DFT results

Compound & Space group & System & Theory & Remark & Result \\
\hline
wurtzite CdSe & P6$_{3}$mc, no. 186 & vanadium-for-cadmium substitution & r2SCAN+rVV10 with HSE06 band edges & this method missed its lab check & most positive thermodynamically stable charge state 1 e; lowest stable defect charge state 0.00 e \\
Dy$_{2}$O$_{3}$ & Ia$\bar{3}$, no. 206 & bromine-for-oxygen substitution (Br$_{\mathrm{O}}$) & DD-RSH-CAM & a lower state may be missing; a further charge may be stable; this method missed its lab check & most positive thermodynamically stable charge state 1 e; lowest stable defect charge state -1 e \\
B-Ta$_{2}$O$_{5}$ & - & cobalt-for-tantalum substitution (Co$_{\mathrm{Ta}}$) & DD-RSH-CAM & a further charge may be stable; this method missed its lab check & most positive thermodynamically stable charge state 6 e; lowest stable defect charge state -3 e \\
Ga3AlP4 & P-43m & B on P's site, an ordered alloy & DD-RSH-CAM & - & most positive thermodynamically stable charge state 0.00 e; lowest stable defect charge state -2 e \\
Zn2SnO4 & P4122 & Ta on Zn's site, on the 4a site with 6 O neighbours at a mean 2.13 Å & r2SCAN with HSE06 band edges & a lower state may be missing; a further charge may be stable & most positive thermodynamically stable charge state 3 e; lowest stable defect charge state 1 e \\
Bi$_{3}$SbTe$_{6}$ & R$\bar{3}$m, no. 166 & gold interstitial defect (Au$_{\mathrm{i}}$), ordered phase of the alloy & HSE06 & a lower state may be missing; a charge may not be stable; a further charge may be stable; this method missed its lab check & most positive thermodynamically stable charge state 1 e; lowest stable defect charge state -1 e \\
Ge$_{4}$SeS$_{3}$ & P$\bar{1}$, no. 2 & boron-for-germanium substitution (B$_{\mathrm{Ge}}$), at the 2i position of the ordered alloy, a site surrounded by 2 S and 1 Se atoms at 2.47 Å on average & r2SCAN+rVV10 with HSE06 band edges & a lower state may be missing; a further charge may be stable; this method missed its lab check & most positive thermodynamically stable charge state 1 e; lowest stable defect charge state -1 e \\
orthorhombic Sb$_{2}$Se$_{3}$ & - & nitrogen-for-selenium substitution (N$_{\mathrm{Se}}$), Wyckoff 4c, CN = 3 (Sb), d$_{avg}$ = 2.87 Å & HSE06 & a charge may not be stable; a further charge may be stable; not checked against measurements & most positive thermodynamically stable charge state 4 e \\
Al$_{4}$Sb$_{3}$As & P$\bar{4}$3m, no. 215 & magnesium-for-aluminum substitution (Mg$_{\mathrm{Al}}$), ordered phase of the alloy & r2SCAN+rVV10 with HSE06 band edges & this method missed its lab check & most positive thermodynamically stable charge state 0.00 e; lowest stable defect charge state -1 e \\
2H-MoSe$_{2}$ & - & silver interstitial defect (Ag$_{\mathrm{i}}$) & r2SCAN+rVV10 with HSE06 band edges & a lower state may be missing & most positive thermodynamically stable charge state 1 e; lowest stable defect charge state 0.00 e \\
h-BN & P6$_{3}$/mmc, no. 194 & copper interstitial defect (Cu$_{\mathrm{i}}$) & HSE06 & a lower state may be missing; this method missed its lab check & most positive thermodynamically stable charge state 1 e; lowest stable defect charge state -1 e \\
AlGaSb$_{2}$ & P$\bar{4}$m2, no. 115 & strontium-for-gallium substitution (Sr$_{\mathrm{Ga}}$), ordered phase of the alloy & HSE06 & a further charge may be stable; not checked against measurements & most positive thermodynamically stable charge state 0.00 e; lowest stable defect charge state -1 e \\
ZnMgSe$_{2}$ & P$\bar{4}$m2, no. 115 & hafnium-for-zinc substitution (Hf$_{\mathrm{Zn}}$), ordered phase of the alloy & DD-RSH-CAM & - & most positive thermodynamically stable charge state 2 e; lowest stable defect charge state -1 e \\
cubic Sc2O3 & Ia-3 & Pd on Sc's site, on the 8a site with 6 O neighbours at a mean 2.12 Å & HSE06 & a charge may not be stable; a further charge may be stable & most positive thermodynamically stable charge state 1 e \\
AlInP$_{2}$ & P$\bar{4}$m2, no. 115 & calcium-for-indium substitution (Ca$_{\mathrm{In}}$) & r2SCAN with HSE06 band edges & a further charge may be stable; this method missed its lab check & most positive thermodynamically stable charge state 0.00 e; lowest stable defect charge state -1 e \\
rhombohedral BaTiO3 & R3m & Be on Ba's site & HSE06 & the carriers may be the host's own; a charge may not be stable & most positive thermodynamically stable charge state 2 e \\
ferroelectric TaLiO$_{3}$ & - & silver-for-tantalum substitution (Ag$_{\mathrm{Ta}}$) & r2SCAN with HSE06 band edges & a further charge may be stable; the carriers may be the host's own; a charge may not be stable & most positive thermodynamically stable charge state 4 e \\
luzonite AlGa$_{3}$As$_{4}$ & P$\bar{4}$3m, no. 215 & tungsten-for-gallium substitution (W$_{\mathrm{Ga}}$), ordered phase of the alloy & HSE06 & - & most positive thermodynamically stable charge state 1 e \\
rhombohedral Bi$_{2}$Te$_{3}$ & R$\bar{3}$m, no. 166 & lithium-for-bismuth substitution (Li$_{\mathrm{Bi}}$) & DD-RSH-CAM & a further charge may be stable; this method missed its lab check & most positive thermodynamically stable charge state 0.00 e; lowest stable defect charge state -2 e \\
Al$_{7}$ScN$_{8}$ & Cm, no. 8 & iridium-for-aluminum substitution (Ir$_{\mathrm{Al}}$), atomically ordered alloy, substitution at the 2a Wyckoff site, 4 neighbouring N atoms, average site–N distance 1.91 Å & HSE06 & - & most positive thermodynamically stable charge state 2 e \\
cubic BAs & F-43m & interstitial Ag & r2SCAN with HSE06 band edges & a lower state may be missing & most positive thermodynamically stable charge state 1 e; lowest stable defect charge state 0.00 e \\
MgZn7Se8 & F-43m & interstitial Ru, an ordered alloy & r2SCAN with HSE06 band edges & a lower state may be missing & most positive thermodynamically stable charge state 2 e; lowest stable defect charge state 0.00 e \\
tetragonal GeO$_{2}$ & - & palladium interstitial defect (Pd$_{\mathrm{i}}$) & r2SCAN with HSE06 band edges & a further charge may be stable; a lower state may be missing & most positive thermodynamically stable charge state 4 e; lowest stable defect charge state 0.00 e \\
Al$_{8}$SbAs$_{7}$ & F$\bar{4}$3m, no. 216 & silicon-for-antimony substitution (Si$_{\mathrm{Sb}}$), ordered phase of the alloy & HSE06 & not checked against measurements & most positive thermodynamically stable charge state 0.00 e; lowest stable defect charge state -1 e \\
Al2SbAs & P-4m2 & Re on Al's site, an ordered alloy & HSE06 & - & most positive thermodynamically stable charge state 1 e; lowest stable defect charge state 0.00 e \\
2H-MoTe2 & P63/mmc & K on Mo's site & r2SCAN+rVV10 with HSE06 band edges & a further charge may be stable & most positive thermodynamically stable charge state 1 e; lowest stable defect charge state -2 e \\
CdMg$_{3}$Te$_{4}$ & P$\bar{4}$3m, no. 215 & copper interstitial defect (Cu$_{\mathrm{i}}$), ordered phase of the alloy & HSE06 & a lower state may be missing; a further charge may be stable; this method missed its lab check & most positive thermodynamically stable charge state 1 e; lowest stable defect charge state -1 e \\
t-ZrO$_{2}$ & - & yttrium-for-zirconium substitution (Y$_{\mathrm{Zr}}$) & DD-RSH-CAM & this method missed its lab check & most positive thermodynamically stable charge state 1 e; lowest stable defect charge state -1 e \\
α-Ga$_{2}$O$_{3}$ & R$\bar{3}$c, no. 167 & strontium-for-gallium substitution (Sr$_{\mathrm{Ga}}$) & DD-RSH-CAM & the carriers may be the host's own; a charge may not be stable; a further charge may be stable; this method missed its lab check & most positive thermodynamically stable charge state 3 e \\
monoclinic HfO$_{2}$ & P2$_{1}$/c, no. 14 & strontium-for-hafnium substitution (Sr$_{\mathrm{Hf}}$) & HSE06 & a charge may not be stable; a further charge may be stable & most positive thermodynamically stable charge state 0.00 e \\
rock-salt PbSe & - & boron-for-lead substitution (B$_{\mathrm{Pb}}$) & DD-RSH-CAM & this method missed its lab check & most positive thermodynamically stable charge state 1 e; lowest stable defect charge state 0.00 e \\
Al$_{3}$InP$_{4}$ & P$\bar{4}$3m, no. 215 & platinum interstitial defect (Pt$_{\mathrm{i}}$), ordered phase of the alloy & r2SCAN with HSE06 band edges & a lower state may be missing; a charge may not be stable & most positive thermodynamically stable charge state 2 e \\